Simulation summary

[DFT-PBEsol] α-cristobalite SiO2(101) with 4.9 single silanols per nm², band of the umbrella of CH3 bonded to C (3 modes per cell) at the reacting site after the step O-HfCl3* + tBuOH → O-HfCl2(OtBu)* + HCl (earlier: HfCl4 binds at O-H and loses Cl as HCl), 1.6 nm² cell (remark: such values missed their lab check in r2SCAN+rVV10; the product may have lower forms): harmonic wavenumber (intensity-weighted mean) = 1331 cm-1